Simulation summary

1. reaction Al(N(CH3)2)3F* → Al(N(CH3)2)2F* + N(CH3)2* on Al-terminated γ-TiAl(110): rev-vdW-DF2 (remark: this method puts whole depositions too far uphill) ΔE_rxn (species adsorbed separately) -0.61 eV
2. the reaction CH2C(C)C(CH3)CO* + O* → CHC(C)C(CH3)CO* + OH* on Ru(10-15): optB88-vdW//rev-vdW-DF2 (remark: not checked against measurements) ΔE_rxn (species adsorbed separately) 0.54 eV